formula  space group  case  method  remark  result  experimental value
tetragonal Pt3Ni2In  P4/mmm  -  DFT (PBEsol)  -  formation energy -0.14 eV per atom  -
TiNbGaAl  Pmmm  +2% biaxial strain in the (100) plane  r2SCAN meta-GGA  -  volume 16.2 Å³ per atom  -
orthorhombic Zr3Sb  Pmmn  -  AM05  -  calculated band gap 0.00 eV  -
hexagonal Zn3S2Te  P6_3mc  -  r2SCANh  -  calculated band gap 1.31 eV  -
tetragonal Rb5AuO2Te  P4/mmm  on the lattice of K5AuO2Te  r2SCAN meta-GGA  -  mean distance to the nearest neighbour 2.559 Å; mean distance from the Rb site to its 2 nearest neighbours 2.687 Å  -
tetragonal Ta3Mo5  P-4m2  -  PET-OMAD-S (machine-learned potential)  -  elastic constant C44 63.11 GPa; Poisson's ratio (Hill average) 0.352; longitudinal speed of sound in a polycrystal 5.024 km/s; transverse speed of sound in a polycrystal 2.401 km/s; elastic Debye temperature 318.6 K  -
monoclinic CsAuO2  C2/m  -  DFT (PBEsol)  -  lowest optical phonon at the zone centre (negative if imaginary) 48.15 cm⁻¹  -
monoclinic SnHfS2Se2  C2  on the lattice of SnPtS2Se2  DFT (PBEsol)  -  calculated band gap 0.00 eV  -
HfNb2Mo3  Cmmm  -  HSE06 hybrid DFT  -  volume 16.9 Å³ per atom  -
rhombohedral Y3GaAlSb5  R3m  -  AM05  doubtful: the gap is so narrow that the bands may be inverted  mean electron effective mass 0.05 electron masses  -
tetragonal CaPb2SnTe4  P4/mmm  -  r2SCAN meta-GGA  doubtful  mean electronic relative permittivity 20.07; long-wavelength refractive index (mean over directions) 4.479  -
tetragonal Cu2GaAlSe4  I-4  on the lattice of Cu2GaAlS4  r2SCAN+D4  -  calculated band gap 1.85 eV  unstrained CuAl0.5Ga0.5Se2 (alloy): band gap = 2.21 eV (single crystal, 10 K, from A exciton series, wavelength-modulated reflectivity)
PbHfO3  R3m  -2.25% biaxial strain in the (0001) plane  HSE06 hybrid DFT  -  lattice constant a 5.700 Å; lattice constant c 7.381 Å; density 10.40 g/cm³; mean distance to the nearest neighbour 2.093 Å; shortest distance from Pb to its first shell of neighbours 2.445 Å; longest distance from Pb to its first shell of neighbours 2.445 Å  -
tetragonal B3N2P  I-4m2  -2.4% uniaxial strain along [110]  GAM  -  energy relative to the unstrained cell 7.204 meV/atom; uniaxial stress, positive in tension -12.00 GPa  -
tetragonal NbNiPd  I4mm  -  RPA@r2SCAN  -  formation energy -0.31 eV per atom  -
orthorhombic InGa2Al2P5  Imm2  -  GFN1-xTB (tight binding)  without LO-TO splitting  highest zone-center phonon frequency 395 cm⁻¹  -